| Crystal | Symmetry | Case | Method | Remark | Result | observed |
|---|---|---|---|---|---|---|
| orthorhombic Co₅Ni₄Ta₂W | Pmm2 | - | SevenNet-l3i5 (machine-learned potential) | - | lowest q = 0 optical phonon frequency ν_opt (minus sign if imaginary) 72.04 1/cm | - |
| tetragonal LuNSc₂Zn | P4/mmm | - | r2SCAN | without LO-TO splitting | highest phonon wavenumber at q = 0 (without LO–TO splitting) 454 1/cm | - |
| orthorhombic Ag₂HgS₂SnTe₂ | Aem2 | - | r2SCAN | - | calculated E_g 0.24 eV | - |
| wolframite-type manganese(II) molybdate | - | - | AM05 | not the ground state | magnetization M 0.83 μ_B/atom | - |
| tetragonal rutile tin(IV) oxide | - | - | r2SCAN | - | bulk modulus 208 GPa | bulk modulus = 212.3 GPa (cassiterite (rutile structure), 298 K, adiabatic) |
| trigonal Cu₂MgPd₃ | P3̄m1 | +4.5% biaxial strain parallel to (101̄0) | rSCAN | - | strain-induced change in total energy 33.81 meV atom⁻¹; average in-plane stress (σ_xx + σ_yy)/2 (tensile > 0) 8.154 GPa | - |
| L12 Pd₃Ti | - | - | r2SCAN+SOC | - | DOS within ~0.2 eV of E_F 0.496 states/eV per atom | - |
| orthorhombic Ag₂HfO₄Rb₂ | C222 | - | GW (G0W0 from HSE06) | - | calculated E_g 2.63 eV | - |
| orthorhombic ordered CaAl₁.₅Ga₂.₅ | Amm2 | +3% biaxial strain parallel to (010) | PBEsol | - | volume 20.9 Å³/atom | - |
| trigonal CNNb₂Ti₂ | P3m1 | - | PBEsol | - | volume 13.0 Å³/atom | - |
| LaYO2Te | I4mm | -1.6% biaxial strain in the (001) plane | r2SCAN+rVV10 | - | average electron effective mass 4.30 m₀ | - |
| CdZnGeSe4 | I-4 | -3% biaxial strain in the (001) plane | HSE06 | - | calculated direct band gap 1.896 eV; strain-induced change in total energy 12.11 meV atom⁻¹; average in-plane stress (σ_xx + σ_yy)/2 (tensile > 0) -2.576 GPa | - |
| tetragonal LuPd₄ | I4/m | - | PET-OMAD-S (machine-learned potential) | - | lowest q = 0 optical phonon frequency ν_opt (minus sign if imaginary) 96.23 1/cm | - |
| orthorhombic In₂LuNi | Cmcm | - | r2SCAN | - | DOS within ~0.2 eV of E_F 0.394 states/eV per atom | - |
| cubic cobalt diphosphide | Pa3̄ | - | LDA | - | DOS within ~0.4 eV of E_F 0.735 states/eV per atom | - |
| tetragonal B₂C₂Lu | P4/mbm | - | PBEsol | - | DOS within ~0.2 eV of E_F 0.149 states/eV per atom | - |